Compound, Space group, Theory, Shear modulus [GPa], Young's modulus [GPa], Poisson ratio, Density [g/cm³], Hydrostatic bulk modulus [GPa], Universal anisotropy index, measured
AuSc6Sb2, P-62m, DFT-r2SCAN, 42.1, 107, 0.27, 5.70, 78.1, 0.24, -
U2RuC2, I4/mmm, DFT-r2SCAN, 51.2, 140, 0.37, 13.4, 181, 2.4, -
C12H8Cu2N4S3, P2/c, r²SCAN+rVV10, 6.2, 16.5, 0.32, 2.03, 15.0, 1.7, -
NASICON-type BaZr4P6O24, -, DFT-r2SCAN, 45.9, 110, 0.20, 3.40, 55.3, 1.1, -
Sr6GeO8, Fm-3m, DFT-r2SCAN, 58.5, 146, 0.25, 4.80, 97.4, 0.04, -
GaNb6Ge, Pm-3, DFT-r2SCAN, 55.4, 151, 0.36, 8.49, 179, 0.15, -
Ag2P2O5F2, C2/c, r²SCAN+rVV10, 11.4, 31.3, 0.37, 4.58, 36.2, 1.3, -
Al3MoSc4, I4/mmm, DFT-r2SCAN, 56.7, 141, 0.25, 3.88, 92.4, 1.3, -
CuC10N2H8Cl4, P-1, r²SCAN+rVV10, 5.8, 15.1, 0.31, 1.95, 12.5, 2.7, -
MnGdCsSe3, Cmcm, r²SCAN+rVV10, 17.7, 43.5, 0.23, 5.26, 25.8, 1.1, -
BiIn2P, I-42d, r²SCAN+rVV10, 23.9, 62.2, 0.30, 6.29, 51.3, 0.66, -
Cu2ZnSiSe4, I-4, DFT-r2SCAN, 31.8, 83.0, 0.31, 5.27, 71.3, 0.73, Cu2ZnSiSe4 (Pmn21): density 5.25 g/cm³
Al5Ni2Ce, Immm, DFT-r2SCAN, 68.6, 168, 0.22, 4.90, 99.9, 0.24, -
Sn2Pt5, P4/mmm, DFT-r2SCAN, 65.3, 176, 0.35, 16.4, 193, 0.50, -
DyRbS2, R-3m, r²SCAN+rVV10, 31.0, 76.9, 0.24, 4.83, 49.6, 0.59, -
Ga2Cu2Ni2TiHf, P-4m2, DFT-r2SCAN, 54.3, 147, 0.35, 9.44, 166, 2.2, -
Hf4InTe8, R-3m, r²SCAN+rVV10, 19.7, 45.1, 0.15, 7.18, 16.9, 2.2, -
Mn3C (trimanganese carbide), Pnma, DFT-r2SCAN, 86.0, 207, 0.20, 6.84, 114, 0.95, density 7.53 g/cm³ (X-ray)
RhYLa2Ca, P4/mmm, DFT-r2SCAN, 15.8, 42.1, 0.34, 4.72, 42.8, 0.14, -
Au2AgSc, Pmmn, DFT-r2SCAN, 35.9, 98.0, 0.36, 12.6, 117, 0.94, -
Ga2Co3Er, P6/mmm, DFT-r2SCAN, 62.3, 162, 0.30, 9.20, 137, 0.05, -
Al3CuNb2, P6_3/mmc, DFT-r2SCAN, 122, 292, 0.20, 6.06, 162, 0.01, -
BiSr4O7, P2_1, DFT-r2SCAN, 40.7, 106, 0.30, 5.75, 84.7, 0.44, -
Mg4Pt2AlSi, P-6m2, DFT-r2SCAN, 67.2, 166, 0.23, 6.52, 99.3, 0.21, -
Pt2LaGeSi, P4/nmm, DFT-r2SCAN, 47.1, 127, 0.35, 11.1, 144, 0.83, -
BiPdSbO6, P-31c, DFT-r2SCAN, 66.0, 173, 0.31, 7.46, 145, 0.48, -
VRb2OF5, I4mm, DFT-r2SCAN, 8.1, 21.4, 0.32, 3.56, 20.0, 0.06, -
CaCrF5, C2/c, r²SCAN+U, 35.6, 93.1, 0.31, 3.14, 80.7, 4.8, -
argyrodite-type TiAg8S6, -, DFT-r2SCAN, 8.6, 24.3, 0.42, 6.06, 51.4, 0.45, -
Zn2PtNi5, Cmmm, DFT-r2SCAN, 74.2, 198, 0.33, 10.9, 197, 1.5, -
V4HgO10, C2/m, r²SCAN+U, 33.4, 86.2, 0.29, 4.79, 50.0, 2.4, -
C18H48Si4Sn, R3, r²SCAN+rVV10, 4.5, 11.8, 0.29, 1.26, 9.4, 1.3, -